First-principles data

CrPdAg2 (space group P4/mmm) | SevenNet-l3i5 (machine-learned potential) (remark: doubtful: it relaxed to a cell whose proportions differ from the given one's by over 8%) | G_Hill 37.12 GPa | VRH-averaged elastic modulus E 99.07 GPa | elastic stiffness constant C11 131.3 GPa | elastic stiffness constant C12 88.02 GPa | elastic stiffness constant C13 87.23 GPa | elastic stiffness constant C33 112.8 GPa